Calculated properties

Formula, Space group, Method, Cell volume per atom [Å³ per atom]
Li2FeF4, No. 2, r2SCAN meta-GGA, 10.0